DFT results

4H-SiC, Ni dopant on a Si site, 4H polytype, charge 0, spin 1, on the hexagonal site of Si, about Cs symmetry, nucleus: Ni with 4 C at 1.95 to 1.97 Å, part of the defect and with the most spin by HSE06 hybrid DFT (remark: transition-metal guests' couplings missed their lab check; much of the isotropic part may be the PAW potential's error; the orbital term is left out, and may be large) => isotropic ⁶¹Ni hyperfine interaction 37.6 MHz